{"formula": "α-quartz SiO2(0001) with 9.7 geminal silanols per nm²", "case": "recoil ejection of Si(OH)2 from the surface, one run with Si(OH)2 recoiling as a unit at an initial 17.04 eV along the outward normal, bound to the surface by 2 Si–O bonds, its Si starting 1.00 Å below the uppermost atom, 1.44 nm² supercell at 0 K", "xc": "r2SCAN molecular dynamics", "remark": "may be off, as the trajectory didn't conserve energy well", "net spin moment inside the atomic spheres of the Si(OH)2 at 183.05 fs [Bohr magnetons]": 0.00, "net spin moment inside the atomic spheres of the Si(OH)2 at 254.7 fs [Bohr magnetons]": 0.00, "net spin moment inside the atomic spheres of the Si(OH)2 at 310.47 fs [Bohr magnetons]": 0.00}